DFT results

Formula, Case, Method, Remark, Dissociation energy at 0 K [eV]
loss of neutral NH2 from RhCl(NH2)⁻ to form RhCl⁻ in the gas phase, -, ωB97M-V//ωB97X-D3(BJ), not checked against measurements; spin-contaminated, 3.27
loss of neutral SH from WF5(SH)⁻ to form WF5⁻ in the gas phase, -, ωB97M-V//ωB97X-D3(BJ), not checked against measurements; far from the other functionals, 3.25
gas-phase fragmentation of WCl3Br2⁺ to Br⁺ and neutral WCl3Br, -, ωB97M-V//ωB97X-D3(BJ), not checked against measurements; far from the other functionals, 4.93
"gas-phase dissociation 1,4-C6H4(NH2)2⁺ → C6H7N2⁺ (SMILES [NH]c1ccc(N)cc1) + H", "parent molecule: 1,4-diaminobenzene", ωB97M-V//ωB97X-D3(BJ), not checked against measurements, 3.69